Ga6Cu3Co (P3m1) was studied in r²SCAN, where its ε2^inter(3 eV) equals 21 and its ε2^inter(5 eV) equals 8.5. AlCuPd2 (P4/mmm) was studied in r²SCAN, where its ε2^inter(3 eV) equals 9.4 and its ε2^inter(5 eV) equals 5.2.